{"formula": "gas-phase reaction La(allyl)3 → La(allyl)2 + allyl", "xc": "a collision-limit estimate on r2SCAN-D4//PBE0-D3(BJ)", "remark": "not checked against measurements", "maximum possible log10 k∞ at 200 °C, k∞ in s⁻¹": -10.0, "maximum possible log10 k∞ at 300 °C, k∞ in s⁻¹": -4.8, "maximum possible log10 k∞ at 400 °C, k∞ in s⁻¹": -1.2}
{"formula": "an O vacancy with added NH near the interface of amorphous Al2O3 on amorphous InGa3Zn2O8", "case": "0.3 Å into the amorphous InGa3Zn2O8 from interface 1", "xc": "HISS", "remark": "one site in one model; shallow levels aren't counted; the passivant doesn't stay bonded at the defect", "q(EF = E_VBM), a-InGa₃Zn₂O₈ [e]": 2, "q at EF = E_CBM of amorphous InGa₃Zn₂O₈ [e]": 0.00}
{"formula": "amorphous SiO₂ surface with an OH density of 4.1 nm⁻²", "case": "reaction [C2H3O2]* + Ti(NMe2)4 → NMe2* + [C2H3O2]Ti(NMe2)3 (Ti(NMe2)4 = tetrakis(dimethylamido)titanium) at a full inhibitor layer of acetic acid (bound by AcOH + OH* → C2H3O2* + H2O; 3.4 per nm²), 1.45 nm² cell, gas at 10 Pa", "xc": "transition-state theory on optB88-vdW//r2SCAN+rVV10", "remark": "not checked against measurements; from a constrained structure, not a true saddle; one patch of a glass that a learned potential made; the slab has a lower form; with estimated vibrations", "Arrhenius activation energy for reaction from the adsorbed state (250 °C) [eV]": 0.75, "log10 of the forward rate constant from the adsorbed state (s⁻¹) at 250 °C": 1.1, "log10 of the backward rate constant (s⁻¹) at 250 °C": 10.0, "log10 γ (γ = reaction probability per collision) at 250 °C": -9.4}
{"formula": "hydrogenated a-SiCN containing 21 atom % H (Si₄₆N₃₂C₂₆H₂₈ supercell)", "case": "reaction Si-C + NH3 → Si-NH2 + H-C of one molecule with one Si-C bond, at one 1.96 Å bond picked for a low transition state, with the attacked Si bonded to 1 H and 3 C, and the leaving C to 4 Si at angles of 87°, 99° and 117° to the bond", "xc": "transition-state theory on r2SCAN+rVV10", "remark": "not checked against measurements; the glass is a bond-switching model; other bonds change too; this glass's gap and easiest reactions may be those of defects; may be several orders of magnitude too high; the highest of 2 saddles; rough, as the saddle's unstable mode wasn't resolved; no tunnelling or back reaction", "decadic logarithm of the rate coefficient in s⁻¹ for a molecule in the site neighbouring the bond at 25 °C": 0.0, "log₁₀ of the pseudo-first-order rate constant per bond in s⁻¹, in equilibrium with gas at 1 bar and 25 °C": -1.9}
{"formula": "an isolated pair of neutral Cr and As atoms", "case": "lowest electronic state found, classical scattering by the repulsive part of the potential, by centre-of-mass energy", "xc": "scalar-relativistic Hartree-Fock", "remark": "not checked against measurements", "momentum transfer cross-section σmt at a collision energy of 100 eV [Å²]": 3.85, "momentum transfer cross-section σmt at a collision energy of 300 eV [Å²]": 2.34, "momentum transfer cross-section σmt at a collision energy of 1000 eV [Å²]": 1.17, "momentum transfer cross-section σmt at a collision energy of 3000 eV [Å²]": 0.590}
{"formula": "substitutional Ag at the Cu site 3.5 Å below the Al-terminated θ-CuAl₂(001) surface", "xc": "r2SCAN+rVV10 on rescaled rev-vdW-DF2 geometries", "remark": "the same calculation in rev-vdW-DF2 missed its lab check on pure metals", "E_f(Ag_Cu) with respect to solid Ag and Cu [eV]": 0.97}
{"formula": "wurtzite GaN(0001) thin-film capacitor with its top and bottom Pt(111) electrodes shorted together", "case": "8 cation planes thick, fcc Pt strained to fit the film, abrupt single-domain model", "xc": "r2SCAN+rVV10", "remark": "this method missed its lab check; includes any change in the interface's bonding", "change in electron Schottky barrier height on polarization reversal (P away from minus toward the electrode) [eV]": -0.11, "thick-film-scaled change in the interfacial barrier EC − EF on ferroelectric switching (P away from minus toward the electrode) [eV]": -0.11, "screening length λ_eff [Å]": -0.004}
{"formula": "the gas-phase dissociative ionization e⁻ + GaH3(PH3) → GaH2(PH3) + H⁺ + 2 e⁻", "xc": "PBE0-D3(BJ)//ωB97X-D3(BJ)", "remark": "not checked against measurements", "thermochemical threshold Eth(0 K) [eV]": 16.91}
{"formula": "pyrite-type RhSe2", "sg": "Pa-3", "case": "r2SCAN structure", "xc": "LAK + Boltzmann transport with a constant relaxation time", "remark": "the same calculation in r2SCAN missed its lab check on Hall coefficients for a constant mean free path", "low-field ordinary Hall constant at 295 K (positive if hole-like) [×10⁻¹⁰ m³/C]": -2.60}
{"formula": "Ti(NH)Cl₃* → Ti(HCl)NCl₂* on N/Ti-terminated TiN(100)", "xc": "harmonic transition-state theory on optB88-vdW//rev-vdW-DF2", "remark": "the same calculation in rev-vdW-DF2 missed its lab check on barriers", "log10(kf/s⁻¹) at 200 °C": -12.1, "log10(kf/s⁻¹) at 300 °C": -7.4, "log10(kf/s⁻¹) at 400 °C": -4.2}
{"formula": "MoSi₂(112) surface reaction MoO₂* → MoO* + O* (tetragonal structure, Si-terminated slab, 12.1 at./nm² of preadsorbed O)", "case": "1.24 nm² cell", "xc": "harmonic transition-state theory on rev-vdW-DF2", "remark": "this method missed its lab check on clean surfaces' barriers; the surface itself rearranges; the layer rearranges into a higher form than its reference, and a lower one may exist; an adsorbed atom has sunk below the surface; the layer has a lower arrangement that the search missed; may include a further rebuilding of the surface; the products may have a lower form, or attract", "common logarithm of the rate constant of the back reaction in s⁻¹ per site, at 300 °C and unit coverages": 6.0}
{"formula": "bare RuAl(110)", "case": "Ti atom (bonded to 4 Cl, and to Ru of the surface) of intact adsorbed TiCl4, coverage 1.00 per nm²", "xc": "r2SCAN ΔSCF on r2SCAN+rVV10 geometries", "remark": "not checked against measurements; partly dissociated, with a bond stretched by over 18%; at best metastable, as a reacted form is lower; less sure for a transition metal in a compound", "work-function-corrected Ti 2p3/2 binding energy shift vs. Ti with 4 bonded Cl neighbours in TiCl₄ vapour (Φ of the adsorbate-free surface added) [eV]": -5.49, "initial-state Ti 2p3/2 binding energy shift (vs. Ti bound to 4 Cl in gaseous TiCl₄, work function of the adsorbate-free surface added) [eV]": -2.00, "final-state (FS) term of the Ti 2p3/2 CLS (ref. Ti bound to 4 Cl in TiCl₄ gas, adsorbate-free surface WF added) [eV]": -3.49}
{"formula": "splitting of adsorbed H₂ into 2 hydrogen adatoms on the (111) surface of rhodium precovered with 2.5 ethylcyclopentadienyl ligands per square nanometer", "case": "1.57 nm² cell", "xc": "harmonic transition-state theory on rev-vdW-DF2", "remark": "this method missed its lab check on clean surfaces' barriers", "common logarithm of the rate constant of the back reaction in s⁻¹ per site, at 300 °C and unit coverages": 6.7, "decadic logarithm of the reactive sticking coefficient at 300 °C in the absence of blocking by the layer": -1.3}
{"formula": "gaseous TaF5⁻", "case": "doublet, anion of: tantalum pentafluoride", "xc": "ωB97X-D3(BJ)", "vibrational zero-point energy [eV]": 0.253, "minimum harmonic frequency ω_min [cm^-1]": 12, "ω_max (harmonic) [cm^-1]": 625}
{"formula": "first intermediate in the aqueous cleavage of the Si-Ge bond of Si(GeH3)(OH)2-GeH3 (a cluster model of SiGe) by two HF", "case": "3 further explicit waters, etchant at 1 mol/L, its parts already together, associative path; at this point: adduct", "xc": "B3LYP-D4/C-PCM", "interatomic distance r(Si-Ge) for the bond to the departing group [Å]": 2.403, "Si–F distance to the incoming group [Å]": 1.754, "angle between the newly formed bond and the leaving-group bond [°]": 91}
{"formula": "single layer of SnS-type SnTe", "case": "at +4% strain along the zigzag axis with the other axis held, in a form with the polar displacement turned along the zigzag axis, on the polar form's lattice", "xc": "DFT-r2SCAN", "remark": "not checked against measurements", "energy measured from that of the polar phase [meV per 4-atom cell]": 1.11}